| crystal | space group | theory | computed least direct gap [eV] |
|---|---|---|---|
| Ca2Cu(AsO4)2·2H2O | P21/c | DFT-HSE06 | 4.57 |